DFT (r2SCAN) predicts that the (110) surface of CaIr2O6 in Pnma (ending in O over O, O and O) has a work function of 5.81 eV.
r2SCAN+rVV10 predicts that the (101) surface of Y2GaTe in Cmcm (ending in Y2GaTe over Y2GaTe) has a work function of 3.47 eV.
DFT (r2SCAN) predicts that the (100) surface of CmPt2 in Fd-3m (ending in half a plane of Cm over 2 Pt) has a work function of 3.43 eV.
DFT (r2SCAN) gives a (011)-oriented surface of ordered Hf1.5Ti0.5Sb in Immm (Hf termination above Hf and Hf) a work function of 3.66 eV.
DFT (r2SCAN) predicts that a (01-2)-oriented surface of VZnO3 in P-1 (2 O termination above ZnV, 2 O and VO2) has a work function of 5.05 eV.
DFT (r2SCAN) gives a (101)-oriented surface of Nb2GeSiSb2 in P-4m2 (Sb termination above Ge) a work function of 4.77 eV.
DFT (r2SCAN) predicts that a (103)-oriented surface of RhMnSrGe2 in I-4m2 (Rh termination above Ge) has a work function of 3.92 eV.
DFT (r2SCAN) gives a (100)-oriented surface of Ga2Co21B6 in Fm-3m (a half-occupied layer of Ga termination above B) a work function of 4.56 eV.